Calculated properties

| compound | functional | remark | result |
|---|---|---|---|
| Pnnm Bi2O2S(021) on P21/m Zn3Mo2O9(001) | r2SCAN+rVV10 with HSE06 band edges | - | VBO (film relative to the substrate) 1.40 eV; CBO (film relative to the substrate) -1.67 eV |
| I23 Bi12GeO20 (110)/Ia-3 Dy2O3 (110) heterointerface | r2SCAN+rVV10 with HSE06 band edges | 4f levels left out | VBO (film relative to the substrate) 0.436 eV; CBO (film relative to the substrate) -1.68 eV |
| Fm-3m PbF2(110) on P2/c ZnWO4(110) | r2SCAN+rVV10 with HSE06 band edges | - | VBO (film relative to the substrate) -0.00266 eV; CBO (film relative to the substrate) 1.08 eV |
| Fd-3m CoAl2O4 (100)/F-43m BN (100) heterointerface | r2SCAN+rVV10 with HSE06 band edges | - | VBO (film relative to the substrate) -0.484 eV; CBO (film relative to the substrate) -1.19 eV |
| I4_1/a ZrGeO4 (001)/Fm-3m RbBr (100) heterointerface | r2SCAN+rVV10 with HSE06 band edges | - | VBO (film relative to the substrate) -1.16 eV; CBO (film relative to the substrate) -0.700 eV |
| P-421m BaS3(100) on P21/m V2O5(001) | r2SCAN+rVV10 with HSE06 band edges | - | VBO (film relative to the substrate) 1.65 eV; CBO (film relative to the substrate) 1.27 eV |
| I4/mcm SrS2 (112)/P4_2/mnm GeO2 (100) heterointerface | r2SCAN+rVV10 with HSE06 band edges | - | VBO (film relative to the substrate) 3.52 eV; CBO (film relative to the substrate) 2.14 eV |
| Pa-3 PtAs2(110) on I-42d CuInS2(101) | r2SCAN+rVV10 with HSE06 band edges | - | VBO (film relative to the substrate) 0.289 eV |
| Fm-3m KBr (100)/Pnma YF3 (010) heterointerface | r2SCAN+rVV10 with HSE06 band edges | - | VBO (film relative to the substrate) 3.96 eV; CBO (film relative to the substrate) -0.839 eV |
| P2_13 FeSi (110)/F-43m CdTe (110) heterointerface | r2SCAN+rVV10 with HSE06 band edges | - | VBO (film relative to the substrate) 0.493 eV; CBO (film relative to the substrate) 0.657 eV |
| I4/mmm Cs2HgO2(110) on Fd-3m Si(100), fit 3 | r2SCAN+rVV10 with HSE06 band edges | - | VBO (film relative to the substrate) -1.58 eV; CBO (film relative to the substrate) 0.709 eV |
| I-42d CuInTe2 (001)/Fm-3m LaP (100) heterointerface | r2SCAN+rVV10 with HSE06 band edges | - | VBO (film relative to the substrate) 0.389 eV; CBO (film relative to the substrate) 1.15 eV |
| P63/mmc BaAgP(0001) on C2/c MgGeO3(110) | r2SCAN+rVV10 with HSE06 band edges | - | VBO (film relative to the substrate) 4.59 eV; CBO (film relative to the substrate) 0.738 eV |
| I-43m Li3NbO4 (100)/I4/mmm Ba2SnO4 (001) heterointerface | r2SCAN+rVV10 with HSE06 band edges | - | VBO (film relative to the substrate) -0.939 eV; CBO (film relative to the substrate) 0.123 eV |
| P4/nmm SrHCl (001)/I4/mmm Ca2ZnN2 (001) heterointerface | r2SCAN+rVV10 with HSE06 band edges | - | VBO (film relative to the substrate) -4.33 eV; CBO (film relative to the substrate) -0.890 eV |
| P21/c Ba3As14(011) on P63/mmc MoSe2(0001) | r2SCAN+rVV10 with HSE06 band edges | - | VBO (film relative to the substrate) 0.107 eV; CBO (film relative to the substrate) 0.464 eV |